Simulation summary

* HgSc2Se4 (space group Fd-3m): r2SCAN (remark: without spin-orbit coupling) theoretical band-gap energy 0.09 eV